First-principles data

SrMg2O3 in Immm
functional: r²SCAN
mean Bader atomic volume of strontium: 16.2 Å^3
mean Bader atomic volume of magnesium: 4.7 Å^3
mean Bader atomic volume of oxygen: 15.9 Å^3

Zn₂Y in #74
functional: r²SCAN
reflectance at 450 nm: 42 %
reflectance at 550 nm: 52 %
reflectance at 633 nm: 56 %
reflectance at 650 nm: 57 %

CaMg2PtAl3Ge2 in Amm2
functional: r²SCAN
Fermi-level DOS including spin-orbit effects: 0.25 per eV per atom

CuC2N8·H2O in C2/c
functional: r²SCAN
conduction-band effective mass: 20.00 mₑ